Calculated properties

crystal; space group; system; theory; largest spin moment on one atom [μB]
Ba2AsVO6; P4/mmm; on the lattice of Ba2SbVO6; HSE06; 0.524
potassium europium gallium phosphide KEu2GaP2; Ibam; -; PBE+U; 6.720
Gd3AlS4Se2; Cmc21; -; PBE+U; 6.860
Li6Cr2MnF18; P-3m1; -; PBE+U; 3.000